Formula	System	Theory	Remark	Result
[Zn(H2O)6]²⁺ + CHN4⁻ = [Zn(CHN4)(H2O)5]⁺ + H2O (aqueous)	ligand, in any protonation state: tetrazolate	ωB97M-V/SMD//B3LYP-D4 with 12 explicit outer waters plus a DLPNO-CCSD(T) correction found without them	the same calculation in ωB97M-V/SMD missed its lab check; the method's mean absolute error on like measurements is 2.3 log units	decadic logarithm of the complexation constant at 25 °C 5.0
[Ru(H2O)6]³⁺(aq) + C4H4O4²⁻(aq) ⇌ [Ru(C4H5O4)(OH)(H2O)4]⁺(aq) + H2O	ligand, in any protonation state: succinate	PBE0-D3(BJ)/SMD//B3LYP-D4 with 12 explicit outer waters	the same calculation in ωB97M-V/SMD missed its lab check; the method's mean absolute error on like measurements is 2.2 log units	decadic logarithm of the complexation constant at 25 °C 8.0
reaction [Co(H2O)6]³⁺ + C2H2N3⁻ ⇌ [Co(C2H3N3)(OH)(H2O)4]²⁺ + H2O in aqueous solution	ligand, in any protonation state: 1,2,4-triazole	r2SCAN-D4/SMD//B3LYP-D4 with no outer waters	the same calculation in ωB97M-V/SMD missed its lab check; the method's mean absolute error on like measurements is 8.8 log units	decadic logarithm of the complexation constant at 25 °C 28.5
reaction [In(H2O)6]³⁺ + C2O4²⁻ ⇌ [In(C2O4)(H2O)4]⁺ + 2 H2O in aqueous solution	ligand, in any protonation state: oxalate	ωB97M-V/SMD//B3LYP-D4 with 12 explicit outer waters	this method missed its lab check; the method's mean absolute error on like measurements is 1.8 log units	decadic logarithm of the complexation constant at 25 °C 10.5; Δ_rG° at 25 °C -59.8 kJ/mol